Q: What does scalar-relativistic ωB97M-V give for an isolated pair of neutral Fe and Y atoms (lowest electronic state found, classical scattering by the repulsive part of the potential, by centre-of-mass energy) (remark: not checked against measurements)?
A: The σ_m at 100 eV is 3.57 Å², the σ_m at 300 eV is 2.33 Å², the σ_m at 1000 eV is 1.34 Å² and the σ_m at 3000 eV is 0.688 Å².

Task: estimate the ωB97M-V without VV10//ωB97X-D3(BJ) result for gaseous InMe(OtBu) (name: (tert-butoxo)(methyl)indium).
Answer: net dipole moment 1.43 D

Q: What does DFT (LDA) give for rock-salt Ga0.75Sc0.25N doped with 4.17 at.% B (cation basis) (σ = 0, single SQS configuration, Ga34Sc12B2N48) (remark: the same calculation in r2SCAN+rVV10 missed its lab check)?
A: The energy above the wurtzite phase is 428.5 meV per formula unit.

Q: What does B2GP-PLYP-D3(BJ)//ωB97X-D3(BJ) give for the gas-phase ion-pair formation e⁻ + SiFCl2Br → SiFCl2⁺ + Br⁻ + e⁻ (remark: not checked against measurements)?
A: The thermochemical threshold at 0 K is 8.88 eV.

Task: estimate the DFT (r2SCAN) result for an In atom (bonded to 5 O; to 6 O without the defect; 2.59 Å from the defect) at an O vacancy holding two H (charge +2; as one H on metal and a hydroxyl; the missing O was bonded to 4 In; nearest metals In at 2.0 Å, In at 2.1 Å, In at 2.4 Å, In at 2.6 Å and In at 3.5 Å) in amorphous ternary oxide containing indium and zinc in a mole ratio of 1 to 1 (remark: such values missed their lab check, which had only other elements; a learned potential made the glass; the sign means little, as η is near 1).
Answer: ¹¹⁵In nuclear quadrupole coupling constant (C_Q) 175 MHz and η_Q 0.98

Task: estimate the r2SCAN on HSE06 geometries result for the H-vacancy pair (H_{i}–V_{N}) in wurtzite GaN (space group P63mc) (+1 charge state, S = 1/2, symmetry close to Cs) (remark: this charge is never the stable one).
Answer: N↑ − N↓ summed over all Ga atoms 0.51 electrons, N↑ − N↓ summed over all H atoms 0.15 electrons and N↑ − N↓ summed over all N atoms 0.34 electrons

Task: estimate the RPBE//r2SCAN+rVV10 result for the removal of one surface atom as Al(g) on clean Al(111) surface (surface area of 0.83 nm² per cell) (remark: not checked against measurements; an upper bound).
Answer: ΔE_removal at the most favorable site found, with any ligands drawn from the surface 3.73 eV

Task: estimate the harmonic transition-state theory on rev-vdW-DF2 result for the reaction CoCp2* → Co(cyclo[CCHCHCHCH])(Cp)* + H* on Co/Si-terminated CoSi(100) precovered with 20.5 Co per nm² (in-plane cell area 1.56 nm²) (remark: this method missed its lab check on clean surfaces' barriers; may be too fast, as any rise to the separated fragments isn't counted).
Answer: log₁₀ of the surface reaction probability per collision from the gas phase at 300 °C 0.0

Task: estimate the rev-vdW-DF2 result for the reaction Ti(N(CH3)2)2(Cp)* → Ti(N(CH3)2)2* + (Cp)* on Si-terminated C54-TiSi2(111) (remark: this method missed its lab check; the barrier may be too low, as DFT didn't follow the whole path; DFT didn't follow the whole path).
Answer: E_TS − E_IS, with the adsorbed reactant as initial state 1.26 eV

Task: estimate the LAK on r2SCAN geometries result for an In atom (bonded to 5 O; 3.68 Å from the defect) at interstitial H (charge -1; as a hydroxyl; nearest metals Ga at 2.4 Å, Zn at 2.5 Å, In at 2.6 Å, Zn at 2.7 Å and Ga at 3.1 Å) in amorphous In-Ga-Zn oxide (In:Ga:Zn = 2:1:1) (remark: such values missed their lab check, which had only other elements; a learned potential made the glass; metals trap two of the electrons, and in HSE06 such forms are almost never as stable as charge +1; includes a lasting rearrangement of the glass).
Answer: ¹¹⁵In nuclear quadrupole coupling constant (C_Q) -209 MHz

Task: estimate the HSE06 (partly with r2SCAN force constants) + T-matrix and Boltzmann transport result for C substituting for B (CB) in cubic BAs (charge-neutral, 1 unpaired spin) (remark: the same calculation in r2SCAN missed its lab check; leaves out scattering by the defect's spin or reorientation; rough, as its electronic state depends on the k-points; the force constants are rough).
Answer: lattice thermal conductivity at room temperature for a defect concentration of 1 × 10¹⁷ cm⁻³ 1610 W/(m K), k_L (300 K, defect conc. 1e18 cm⁻³) 1480 W/(m K), κ_ph (T = 300 K, n_def = 1 × 10¹⁹ cm⁻³) 864 W/(m K), lattice contribution to the thermal conductivity at room temperature with 1 × 10²⁰ defects per cm³ 257 W/(m K) and phonon thermal conductivity at room temperature and a defect density of 1 × 10²¹ cm⁻³ 89.1 W/(m K)

Task: estimate the LAK on r2SCAN geometries result for an O atom (bonded to 3 In and 1 Zn; 3.99 Å from the defect) at an O vacancy holding two H (charge +2; as one H on metal and a hydroxyl; the missing O was bonded to 3 In and 1 Zn; nearest metals In at 1.9 Å, In at 2.3 Å, Zn at 2.6 Å, In at 2.8 Å and In at 3.4 Å) in amorphous In-Ga-Zn oxide (In:Ga:Zn = 10:1:1) (remark: such values missed their lab check; a learned potential made the glass).
Answer: ¹⁷O quadrupolar coupling constant C_Q -1.12 MHz

Q: What does r2SCAN+rVV10 give for 1,3-dimethylimidazol-2-ylidene adsorbed on amorphous Al2O3 with 7.2 OH per nm² (non-dissociative adsorption, θ = 0.90 nm⁻²) (remark: one small patch, and a learned potential made the glass; the surface is metastable, as it has a lower form)?
A: The closest bonding distance of adsorbate C to surface Al is 2.09 Å and the largest C-N bond length change upon adsorption is 0.012 Å.

Task: estimate the r2SCAN+rVV10 result for the polar Pca2₁ phase of ZrO2 with 3.12 cat.% Mg and 3.12 cat.% W (σ = 0, single SQS configuration, Zr30MgWO64).
Answer: average volume per cation 33.75 Å³ and average polar distortion amplitude per anion, measured from the fluorite positions 0.281 Å

Q: What does rev-vdW-DF2 on r2SCAN+rVV10 geometries give for one HF molecule on free-standing monolayer 1H-MoS2 with one S vacancy in the upper face (remark: r2SCAN+rVV10 missed its lab check on the few such cases measured)?
A: The adsorption energy (in its physisorption well on the upper side, negative if bound) is -0.202 eV.

Q: What does transition-state theory on r2SCAN+rVV10 give for the reaction imidazole → N2C3H3* + H* (by N-H scission) on a-HfO2 slab with 6.7 surface OH per nm² (in-plane cell area 1.19 nm², pressure of the gas 10 Pa) (remark: this method missed its lab check on sticking probabilities; one patch of a glass that a learned potential made; the product can fall back, so it assumes a further step that takes 1 s; with estimated vibrations)?
A: The log10 of net reaction events per site per second at 150 °C, disregarding competing reactions is -6.0, the log10 of net reaction events per site per second at 250 °C, disregarding competing reactions is -5.1, the log10 of net reaction events per site per second at 350 °C, disregarding competing reactions is -6.1 and the log10 of net reaction events per site per second at 450 °C, disregarding competing reactions is -7.2.

Q: What does PBEsol on r2SCAN geometries give for Na on Cd's site at the I2 stacking fault on (0001) in CdS (space group P63mc) (charge -1) (remark: not checked against measurements)?
A: The dopant segregation energy at the site closest to the fault plane, taken from the side of the polar fault with the lower dopant energy, negative values meaning segregation is favored is 0.043 eV and the dopant segregation energy at the most favorable site near the fault, taken from the side of the polar fault with the lower dopant energy, negative values meaning segregation is favored is 0.011 eV.

Q: What does DFT (r2SCAN) give for a Zn atom (bonded to 5 O; 2.60 Å from the defect) at interstitial H (charge +1; as a hydroxyl; nearest metals Zn at 2.5 Å, Zn at 2.6 Å, Zn at 2.6 Å, Zn at 2.9 Å and Zn at 3.0 Å) in amorphous In-Ga-Zn-O (In:Ga:Zn = 1:1:2) (remark: not checked against measurements; a learned potential made the glass; includes a lasting rearrangement of the glass; without the cell's charged background, about 0.2 eV higher per unit of positive charge; with the core hole its sign may differ)?
A: The initial-state Zn 1s binding energy relative to the average for zinc in the defect-free film is -0.06 eV and the initial-state Zn 1s core-level binding energy shift relative to the same atom in the defect-free structure is 0.23 eV.

Q: What does r2SCAN with half a core hole give for an O atom (neighbours Ga at 1.91 Å (which has 5 O), In at 2.11 Å (5 O), In at 2.15 Å (6 O); 2.41 Å from the defect) at an O vacancy (charge 0; the missing O was bonded to 1 In and 3 Ga; nearest metals Ga at 1.8 Å, Ga at 2.3 Å, Ga at 2.3 Å, In at 2.4 Å and Ga at 3.6 Å) in amorphous InGaZnO4 (remark: such values missed their lab check; a learned potential made the glass; it may ionize in a larger cell)?
A: The chemical shift of the O K absorption edge onset vs. the same atom with the defect absent is -0.46 eV and the O K-edge XAS spectral centroid relative to that of the same atom in the absence of the defect is -0.17 eV.

Task: estimate the ωB97M-V without VV10//ωB97X-D3(BJ) result for gaseous HfCl3(NiPr2) (name: trichloro(diisopropylamido)hafnium).
Answer: net dipole moment 3.98 D

Q: What does ωB97M-V//ωB97X-D3(BJ) give for the gas-phase dissociation AlF3(SMe2)⁻ (in loosely held pieces) → AlF2(SMe2) + F⁻ (remark: not checked against measurements)?
A: The fragmentation energy at 0 K is 4.60 eV.

Task: estimate the LAK on r2SCAN geometries result for an In atom (neighbours O at 2.08, 2.11, 2.14, 2.29 and 2.31 Å; nearest metal In at 3.06 Å; 2.13 Å from the defect) at an O vacancy (charge +1; the missing O was bonded to 4 In; nearest metals In at 1.9 Å, In at 2.1 Å, In at 2.3 Å, In at 2.5 Å and Ga at 3.4 Å) in amorphous ternary oxide containing indium and gallium in a mole ratio of 2 to 1 (remark: a learned potential made the glass; it may ionize in a larger cell; this form is never the stable one in HSE06).
Answer: N_s↑ − N_s↓ in the atom's PAW sphere 0.032 electrons, p-orbital spin population in the atom's PAW sphere 0.029 electrons and atomic d spin population ρ_d within the PAW radius 0.009 electrons

Task: estimate the PBEsol ΔSCF on r2SCAN+rVV10 geometries result for an O atom (in C4H10AlO; bonded to C and Al, and to Ru of the surface) of reacted AlMe2(OiPr) (split into C4H10AlO (on Ru) and CH3 (on Ru)) on clean Ru(0001) surface (adsorbed at a surface density of 0.99 × 10¹⁴ per cm²) (remark: its lab check passed, but had no case like this; other products may be lower).
Answer: O 1s XPS peak position on a Fermi-referenced binding-energy scale calibrated with one measured line 531.27 eV

Q: What does DFT (r2SCAN) give for an O atom (neighbours Zn at 2.00 Å (which has 4 O), Zn at 2.00 Å (4 O), Zn at 2.05 Å (4 O), In at 2.13 Å (3 O); 4.17 Å from the defect) at an O vacancy holding one H (charge 0; as H on metal; the missing O was bonded to 3 Zn; nearest metals Zn at 1.6 Å, Zn at 1.7 Å, Zn at 2.8 Å, Zn at 3.1 Å and In at 3.2 Å) in amorphous ternary oxide containing indium and zinc in a mole ratio of 1 to 2 (remark: a learned potential made the glass; this form is never the stable one in HSE06)?
A: The N_s↑ − N_s↓ in the atom's PAW sphere is 0.004 electrons and the p-orbital spin population in the atom's PAW sphere is 0.067 electrons.

Q: What does r2SCAN+rVV10 give for the reaction Si-O + HF → Si-F + H-O of one molecule with one Si-O bond in a-Al2SiO5 (for cleavage of one typical Si–O bond of length 1.7 Å, Si center bound to 4 O, departing O bound to 2 Si and 1 Al, angles at O of 92° and 139° to the bond) (remark: this method missed its lab check on reaction energies; a learned potential made the glass; other bonds change too; the search is unsure in glasses with a metal; includes a lasting rearrangement of the glass)?
A: The ΔG_r (T = 25 °C, p_i = 1 bar for every gas) is 0.37 eV, the ΔG_r (T = 400 °C, p_i = 1 bar for every gas) is 0.96 eV and the ΔG_r (T = 900 °C, p_i = 1 bar for every gas) is 1.72 eV.

Task: estimate the r2SCAN+rVV10 result for a C atom (bonded to 3 H and C) of intact adsorbed EtOH on adsorbate-free Si(100) with buckled Si-Si dimers in a p(2×2) arrangement (adsorbed at a surface density of 0.85 × 10¹⁴ per cm²).
Answer: r(C-H) 1.09 Å, C–C bond length 1.50 Å and perpendicular height above the outermost heavy atom of the adsorbate-free substrate 2.9 Å

Task: estimate the DFT (r2SCAN) result for off-center O on W's site in W5Si3 (space group I4/mcm) (the 4b W site) (remark: not checked against measurements; may not be converged with the cell's size).
Answer: formation energy above that of the most favorable O site, at the W-rich extreme where the formation energy of a native defect falls to zero 0.40 eV, formation energy above that of the most favorable O site, at the Si-rich extreme where the formation energy of a native defect falls to zero 0.00 eV and formation energy relative to the most stable O site, at the midpoint of the chemical potential range 0.00 eV

Q: What does PBEsol on r2SCAN geometries give for Cu interstitial in a-ZrO2 (q = +1 e, averaged over the simulation cells) (remark: not checked against measurements; a learned potential made the glass)?
A: The overall barrier to travel 10 Å from the most stable position is 1.89 eV.

Q: What does PBEsol on r2SCAN+rVV10 geometries give for perovskite-phase SrTiO3 with Hf occupying 7 of the Ti sites in 8 formula units (one stress-free SQS supercell, P-1 symmetry, a_pc ≤ b_pc ≤ c_pc) (remark: not checked against measurements)?
A: The mean Z*_aa(Ti) is 6.26 e, the average Z*_bb(Ti) is 6.19 e, the average c-axis Born charge of titanium is 6.29 e, the mean Z*_aa(O) is -2.79 e, the average Z*_bb(O) is -2.80 e and the average c-axis Born charge of oxygen is -2.81 e.

Task: estimate the PBEsol + Boltzmann transport with electron-phonon scattering result for L10 HgPd (remark: the same calculation in r2SCAN missed its lab check).
Answer: phonon-limited electrical resistivity along a at 295 K 4.67 μΩ-cm, electrical resistivity due to phonon scattering at 295 K, current along c 2.51 μΩ-cm, phonon-limited ρ (295 K, from direction-averaged σ) 3.63 μΩ-cm and carrier mean free path of the electrons at 295 K, as the ρλ product over the electron-phonon resistivity 33.0 nm

Q: What does hybrid DFT (HSE06) give for gallium substituting for tin in a free-standing black-phosphorus-like puckered SnS monolayer (remark: one charge is never the lowest in HSE06 (negative U); such values missed their lab check)?
A: The (1+/0) donor level above the valence band is 1.34 eV, the (1+/0) donor level below the conduction band is 0.89 eV, the charge-state transition energy E(+1/0) on the absolute vacuum scale is -3.87 eV, the (0/1−) acceptor level above the valence band is 1.25 eV, the (0/1−) acceptor level below the conduction band is 0.98 eV and the charge-state transition energy E(0/-1) on the absolute vacuum scale is -3.96 eV.

Q: What does ωB97M-V//r2SCAN+rVV10 give for the etch step *OH + *OH → *O + H2O(g) (H2O forming from OH and a neighbouring OH; once the site has reacted with 2 HF) on bare anatase TiO2(101) (1.16 nm² cell) (remark: not checked against measurements; a better way to the gas may need less; the initial surface may have a lower form)?
A: The E_a,overall (largest rise from any state to a later one, incl. desorption) is 1.17 eV.